crystal & symmetry & theory & result \\
\hline
LiLuPd2 & P4/mmm & PBEsol & phonon contribution to the resistivity at T = 300 K along the best-conducting axis 7.74 micro-ohm cm; resistivity anisotropy ρ$_{max}$/ρ$_{min}$ 1.69; ρ$_{ph}$(77 K) from Ziman's resistivity formula 1.96 micro-ohm cm; temperature coefficient of resistivity (TCR) due to electron-phonon scattering at 300 K 0.36 % per K; Drude relaxation time at 300 K 28.3 fs; unscreened plasma energy ħω_p calculated with the PBEsol functional 4.03 eV \\
trigonal LuScAu$_{2}$Ge$_{2}$ & P3m1, #156 & PBEsol & phonon contribution to the resistivity at T = 300 K along the best-conducting axis 57.59 micro-ohm cm; resistivity anisotropy ρ$_{max}$/ρ$_{min}$ 2.55; resistivity of a square wire of width 8 nm at 300 K 169.8 micro-ohm cm \\
tetragonal ScZr$_{2}$ON$_{2}$ & I4/mmm, #139 & PBEsol & phonon contribution to the resistivity at T = 300 K along the best-conducting axis 11.61 micro-ohm cm; resistivity anisotropy ρ$_{max}$/ρ$_{min}$ 4.18; resistivity of a square wire of width 8 nm at 300 K 20.6 micro-ohm cm \\
ScSbTe & P4/nmm & r²SCAN & phonon contribution to the resistivity at T = 300 K along the best-conducting axis 15.36 micro-ohm cm; resistivity anisotropy ρ$_{max}$/ρ$_{min}$ 14.78; Ziman resistivity ρ$_{e}$-ph at T = 77 K (r²SCAN) 3.86 micro-ohm cm; temperature coefficient of the phonon-limited resistivity at 300 K in r2SCAN 0.35 % per K; r2SCAN Drude scattering time τ at 300 K 13.2 fs; Drude plasma frequency calculated with r2SCAN 4.08 eV \\
tetragonal ThCo$_{2}$B$_{2}$ & I4/mmm, #139 & r²SCAN & phonon contribution to the resistivity at T = 300 K along the best-conducting axis 7.27 micro-ohm cm; resistivity anisotropy ρ$_{max}$/ρ$_{min}$ 3.01; Ziman resistivity ρ$_{e}$-ph at T = 77 K (r²SCAN) 1.89 micro-ohm cm; temperature coefficient of the phonon-limited resistivity at 300 K in r2SCAN 0.399 % per K; r2SCAN Drude scattering time τ at 300 K 20.0 fs; Drude plasma frequency calculated with r2SCAN 4.32 eV \\
LaPd2In & P63/mmc & r²SCAN & phonon contribution to the resistivity at T = 300 K along the best-conducting axis 15.97 micro-ohm cm \\
cubic Hf$_{3}$CdC & Pm$\bar{3}$m, #221 & PBEsol & phonon contribution to the resistivity at T = 300 K along the best-conducting axis 27.27 micro-ohm cm; resistivity anisotropy ρ$_{max}$/ρ$_{min}$ 1.00; resistivity of a square wire of width 8 nm at 300 K 42.3 micro-ohm cm \\
hexagonal ScVC$_{2}$ & P$\bar{6}$m2, #187 & PBEsol & phonon contribution to the resistivity at T = 300 K along the best-conducting axis 11.89 micro-ohm cm; resistivity anisotropy ρ$_{max}$/ρ$_{min}$ 2.04; ρ$_{ph}$(77 K) from Ziman's resistivity formula 0.51 micro-ohm cm; temperature coefficient of resistivity (TCR) due to electron-phonon scattering at 300 K 0.53 % per K; Drude relaxation time at 300 K 18.0 fs; unscreened plasma energy ħω_p calculated with the PBEsol functional 4.36 eV \\
orthorhombic CaPdSn$_{2}$ & Cmcm, #63 & r²SCAN & phonon contribution to the resistivity at T = 300 K along the best-conducting axis 17.57 micro-ohm cm; resistivity anisotropy ρ$_{max}$/ρ$_{min}$ 1.25; Ziman resistivity ρ$_{e}$-ph at T = 77 K (r²SCAN) 4.09 micro-ohm cm; temperature coefficient of the phonon-limited resistivity at 300 K in r2SCAN 0.345 % per K; r2SCAN Drude scattering time τ at 300 K 10.8 fs; Drude plasma frequency calculated with r2SCAN 4.77 eV \\
CaPdCd & P-62m & PBEsol & phonon contribution to the resistivity at T = 300 K along the best-conducting axis 9.56 micro-ohm cm; resistivity anisotropy ρ$_{max}$/ρ$_{min}$ 1.33; ρ$_{ph}$(77 K) from Ziman's resistivity formula 2.02 micro-ohm cm; temperature coefficient of resistivity (TCR) due to electron-phonon scattering at 300 K 0.35 % per K; Drude relaxation time at 300 K 22.4 fs; unscreened plasma energy ħω_p calculated with the PBEsol functional 4.57 eV \\
cubic La$_{4}$P$_{3}$Se & Pm$\bar{3}$m, #221 & PBEsol & phonon contribution to the resistivity at T = 300 K along the best-conducting axis 25.86 micro-ohm cm; resistivity anisotropy ρ$_{max}$/ρ$_{min}$ 1.00; ρ$_{ph}$(77 K) from Ziman's resistivity formula 3.46 micro-ohm cm; temperature coefficient of resistivity (TCR) due to electron-phonon scattering at 300 K 0.372 % per K; Drude relaxation time at 300 K 18.5 fs; unscreened plasma energy ħω_p calculated with the PBEsol functional 3.19 eV \\
ZrSnTe & P4/nmm & PBEsol & phonon contribution to the resistivity at T = 300 K along the best-conducting axis 21.23 micro-ohm cm; resistivity anisotropy ρ$_{max}$/ρ$_{min}$ 7.55; ρ$_{ph}$(77 K) from Ziman's resistivity formula 4.84 micro-ohm cm; temperature coefficient of resistivity (TCR) due to electron-phonon scattering at 300 K 0.36 % per K; Drude relaxation time at 300 K 29.0 fs; unscreened plasma energy ħω_p calculated with the PBEsol functional 2.38 eV \\
tetragonal CsIr$_{2}$As$_{2}$ & I4/mmm, #139 & PBEsol & phonon contribution to the resistivity at T = 300 K along the best-conducting axis 21.90 micro-ohm cm; resistivity anisotropy ρ$_{max}$/ρ$_{min}$ 4.25; ρ$_{ph}$(77 K) from Ziman's resistivity formula 5.43 micro-ohm cm; temperature coefficient of resistivity (TCR) due to electron-phonon scattering at 300 K 0.35 % per K; Drude relaxation time at 300 K 15.1 fs; unscreened plasma energy ħω_p calculated with the PBEsol functional 3.32 eV \\
cubic Y$_{3}$GaBr$_{3}$ & Pm$\bar{3}$m, #221 & PBEsol & phonon contribution to the resistivity at T = 300 K along the best-conducting axis 29.87 micro-ohm cm; resistivity anisotropy ρ$_{max}$/ρ$_{min}$ 1.00; ρ$_{ph}$(77 K) from Ziman's resistivity formula 5.36 micro-ohm cm; temperature coefficient of resistivity (TCR) due to electron-phonon scattering at 300 K 0.35 % per K; Drude relaxation time at 300 K 19.8 fs; unscreened plasma energy ħω_p calculated with the PBEsol functional 2.87 eV \\
YNi3Be2 & P6/mmm & r²SCAN & phonon contribution to the resistivity at T = 300 K along the best-conducting axis 6.65 micro-ohm cm; resistivity anisotropy ρ$_{max}$/ρ$_{min}$ 2.88; Ziman resistivity ρ$_{e}$-ph at T = 77 K (r²SCAN) 1.39 micro-ohm cm; temperature coefficient of the phonon-limited resistivity at 300 K in r2SCAN 0.41 % per K; r2SCAN Drude scattering time τ at 300 K 17.2 fs; Drude plasma frequency calculated with r2SCAN 4.92 eV \\
orthorhombic CeCoSi$_{2}$ & Cmcm, #63 & PBEsol & phonon contribution to the resistivity at T = 300 K along the best-conducting axis 22.84 micro-ohm cm; resistivity anisotropy ρ$_{max}$/ρ$_{min}$ 3.52; ρ$_{ph}$(77 K) from Ziman's resistivity formula 4.49 micro-ohm cm; temperature coefficient of resistivity (TCR) due to electron-phonon scattering at 300 K 0.38 % per K; Drude relaxation time at 300 K 17.9 fs; unscreened plasma energy ħω_p calculated with the PBEsol functional 2.87 eV \\
YCdPb & I4/mmm & PBEsol & phonon contribution to the resistivity at T = 300 K along the best-conducting axis 15.96 micro-ohm cm; resistivity anisotropy ρ$_{max}$/ρ$_{min}$ 2.27; ρ$_{ph}$(77 K) from Ziman's resistivity formula 3.93 micro-ohm cm; temperature coefficient of resistivity (TCR) due to electron-phonon scattering at 300 K 0.346 % per K; Drude relaxation time at 300 K 17.2 fs; unscreened plasma energy ħω_p calculated with the PBEsol functional 3.81 eV \\
PbThTe & I4/mmm & PBEsol & phonon contribution to the resistivity at T = 300 K along the best-conducting axis 9.14 micro-ohm cm; resistivity anisotropy ρ$_{max}$/ρ$_{min}$ 8.32; ρ$_{ph}$(77 K) from Ziman's resistivity formula 2.79 micro-ohm cm; temperature coefficient of resistivity (TCR) due to electron-phonon scattering at 300 K 0.342 % per K; Drude relaxation time at 300 K 20.3 fs; unscreened plasma energy ħω_p calculated with the PBEsol functional 4.32 eV \\
tetragonal LaRhIn$_{5}$ & P4/mmm, #123 & r²SCAN & phonon contribution to the resistivity at T = 300 K along the best-conducting axis 12.13 micro-ohm cm \\
hexagonal Sr$_{2}$Cd$_{2}$I & P6$_{3}$/mmc, #194 & PBEsol & phonon contribution to the resistivity at T = 300 K along the best-conducting axis 23.53 micro-ohm cm; resistivity anisotropy ρ$_{max}$/ρ$_{min}$ 54.02; ρ$_{ph}$(77 K) from Ziman's resistivity formula 7.76 micro-ohm cm; temperature coefficient of resistivity (TCR) due to electron-phonon scattering at 300 K 0.341 % per K; Drude relaxation time at 300 K 13.0 fs; unscreened plasma energy ħω_p calculated with the PBEsol functional 3.28 eV \\
tetragonal HfTe & P4/nmm, #129 & r²SCAN & phonon contribution to the resistivity at T = 300 K along the best-conducting axis 69.51 micro-ohm cm; resistivity anisotropy ρ$_{max}$/ρ$_{min}$ 2.14; Ziman resistivity ρ$_{e}$-ph at T = 77 K (r²SCAN) 17.14 micro-ohm cm; temperature coefficient of the phonon-limited resistivity at 300 K in r2SCAN 0.35 % per K; r2SCAN Drude scattering time τ at 300 K 9.0 fs; Drude plasma frequency calculated with r2SCAN 2.53 eV \\
tetragonal YIrP & I4$_{1}$md, #109 & PBEsol & phonon contribution to the resistivity at T = 300 K along the best-conducting axis 59.38 micro-ohm cm; resistivity anisotropy ρ$_{max}$/ρ$_{min}$ 1.85; resistivity of a square wire of width 8 nm at 300 K 72.3 micro-ohm cm \\
BaAg & Cmcm & PBEsol & phonon contribution to the resistivity at T = 300 K along the best-conducting axis 17.68 micro-ohm cm; resistivity anisotropy ρ$_{max}$/ρ$_{min}$ 2.12; ρ$_{ph}$(77 K) from Ziman's resistivity formula 5.68 micro-ohm cm; temperature coefficient of resistivity (TCR) due to electron-phonon scattering at 300 K 0.34 % per K; Drude relaxation time at 300 K 13.6 fs; unscreened plasma energy ħω_p calculated with the PBEsol functional 3.81 eV \\
NiPtAl2 & Fm-3m & PBEsol & phonon contribution to the resistivity at T = 300 K along the best-conducting axis 10.34 micro-ohm cm; resistivity anisotropy ρ$_{max}$/ρ$_{min}$ 1.00; ρ$_{ph}$(77 K) from Ziman's resistivity formula 2.09 micro-ohm cm; temperature coefficient of resistivity (TCR) due to electron-phonon scattering at 300 K 0.35 % per K; Drude relaxation time at 300 K 8.9 fs; unscreened plasma energy ħω_p calculated with the PBEsol functional 7.29 eV \\